Calculated properties

bicrystal of bcc Mo with interstitial C at the asymmetric Σ33 33.6° boundary (-2 -13 5)∥(-3 -3 2), MLIP stability rank 3/76 (rank 1 most stable), solute coverage 0.72 atoms/nm²; RPBE (remark: not checked against measurements); binding energy relative to the solute's most stable bulk Mo site, negative when bound -2.03 eV